compound & space group & case & method & remark & result \\
\hline
ReO3-type HfCaF6 & - & - & GGA-PBEsol & - & static dielectric constant 5.3 \\
ZnBaOSe & P3m1, No. 156 & - & HSE06 & - & volume 23.1 Å³ per atom \\
Pd3CoAg2 & P4/mmm & - & HSE06 & - & net magnetic moment 0.48 μB per atom \\
Sr2SCl2 & P-3m1, No. 164 & - & PET-OMat-S+D3(BJ) (machine-learned potential) & - & formation energy -2.57 eV per atom \\
Co4In3Ge & Pmmm & - & rVV10 & doubtful: it includes the strain energy of another functional's geometry & formation energy 0.15 eV per atom \\
Ni6TiP4 & P-6m2, No. 187 & - & GGA-PBEsol & - & lowest optical phonon at the zone centre (negative if imaginary) 70.00 cm⁻¹ \\
In4Al3P6Bi & Cm & - & GGA-PBEsol & without LO-TO splitting & highest zone-center phonon frequency 426 cm⁻¹ \\
Tl2AsF5 & I4mm, No. 107 & - & LDA & - & volume 17.4 Å³ per atom \\
LiBiTe2 & R-3m & - & r²SCAN & - & lattice constant a 4.395 Å; lattice constant c 21.37 Å; density 6.563 g/cm³; mean distance to the nearest neighbour 3.078 Å \\
PtSnS2Te2 & P3m1, No. 156 & - & HSE06+D3(BJ) & - & elastic constant C33 35.32 GPa; elastic constant C44 20.64 GPa; Poisson's ratio (Hill average) 0.335 \\
TiPt3S3Se5 & Pm & on the lattice of ZrPt3S3Se5 & r2SCAN+D3(BJ) & - & lowest optical phonon at the zone centre (negative if imaginary) -26.84 cm⁻¹ \\
PbZn3Te4 & P-43m, No. 215 & - & TM & - & formation energy -0.18 eV per atom \\
TlKI2 & R3m, No. 160 & +1.5% uniaxial strain along [11-20] & r²SCAN & - & lowest optical phonon at the zone centre (negative if imaginary) 39.20 cm⁻¹; mean electronic relative permittivity 3.654; long-wavelength refractive index (mean over directions) 1.912 \\
MoLa6Se12 & R-3, No. 148 & - & GGA-PBEsol & - & bulk modulus 47 GPa \\
GaCu2ScO4 & P-3m1, No. 164 & - & r²SCAN & - & lowest optical phonon at the zone centre (negative if imaginary) 50.71 cm⁻¹; mean lattice thermal conductivity at 300 K 17.60 W/(m K); lattice thermal conductivity across the c axis at 300 K 13.89 W/(m K); lattice thermal conductivity along the c axis at 300 K 25.02 W/(m K); mean lattice thermal conductivity at 300 K with a single isotope of each element 17.89 W/(m K) \\
MgBa3O & Pm-3m, No. 221 & - & PET-OMAD-S (machine-learned potential) & without LO-TO splitting & highest zone-center phonon frequency 148 cm⁻¹ \\